{"compound": "Co2MnSn", "space_group": "Fm-3m", "system": "interstitial H", "method": "r²SCAN", "E_b of one added H atom [eV]": -0.37, "effective volume of one added hydrogen atom [Å³]": 3.9, "change in total magnetic moment of the cell on adding one H atom [μB]": 0.35, "net magnetic moment reduction caused by one added H atom [μB]": -0.35}
{"compound": "calcium wolframate (CaWO4)", "space_group": "I41/a", "method": "r2SCAN+rVV10", "B_0 [GPa]": 90, "lab value": "bulk modulus = 78 GPa"}
{"compound": "Zr3Al3C5", "space_group": "P63/mmc", "system": "C self-interstitial", "method": "r²SCAN", "E_b of one added C atom [eV]": -3.56, "effective volume of one added carbon atom [Å³]": 11.8, "change in total magnetic moment of the cell on adding one C atom [μB]": 0.00}
{"compound": "FeRh3Al4", "space_group": "P4/mmm", "method": "r²SCAN", "modulus of rigidity [GPa]": 111, "tensile modulus [GPa]": 279}
{"compound": "BiMg8In7Se16S4", "space_group": "P3m1", "method": "HSE06+D3", "magnetic moment [μB per atom]": 0.00}
{"compound": "Y3Si6N11", "space_group": "P4bm", "system": "interstitial O", "method": "the study of a defect (r2SCAN, against HSE06's band edges)", "defect formation energy for a midgap Fermi level, minimized over the allowed atomic chemical potentials [eV]": 3.67, "interstitial E_f at E_F = E_g/2 (elemental chemical potential) [eV]": -1.10}
{"compound": "Fe2Co5(401) slab", "space_group": "C2/m", "method": "r²SCAN", "remark": "on (401), next to Co", "r2SCAN activation energy for dissociation of adsorbed H2 [eV]": 0.12, "r²SCAN co-adsorption energy of adjacent H2 fragments [eV]": -0.99, "r2SCAN saddle-point energy for H2 dissociation [eV]": -0.09}
{"compound": "KGaGe", "space_group": "P63/mmc", "method": "r²SCAN", "enthalpy of formation [eV/atom]": -0.29}
{"compound": "Mn3Fe2Si3(0001) slab", "space_group": "P63/mcm", "system": "slab: large", "method": "RPBE", "E_ad of N using RPBE [eV]": -0.26}
{"compound": "Y2MgGe2", "space_group": "P4/mbm", "method": "r²SCAN", "modulus of rigidity [GPa]": 62, "tensile modulus [GPa]": 147}
{"compound": "Ga2Sn2O7", "space_group": "P21/c", "method": "DD-r2SCANH with spin-orbit coupling", "DD-r2SCANH minimum direct gap minus fundamental gap [eV]": 0.12}
{"compound": "HfSi2O6", "space_group": "P42/mnm", "method": "HSE06 with spin-orbit coupling", "calculated band gap E_g [eV]": 5.14}
{"compound": "CoSn23Ge8Te32", "space_group": "Cm", "method": "r2SCAN+rVV10", "V/N [Å3/atom]": 30.8}
{"compound": "cadmium diarsenide (CdAs2)", "space_group": "I4122", "method": "r2SCAN+rVV10", "D_calc [g/cm³]": 5.83, "signed distance to the hull of all other phases (positive above) [meV per atom]": -25, "cohesive energy of the solid [eV/atom]": 2.62, "lab value": "density = 5.88 g/cm³ (tetragonal)"}
{"compound": "In2S5", "space_group": "P21/c", "method": "DD-r2SCANH with spin-orbit coupling", "calculated band gap E_g [eV]": 3.54}
{"compound": "Zr2Ti2GaC3", "space_group": "P63/mmc", "method": "r²SCAN", "magnetic moment [μB per atom]": 0.00}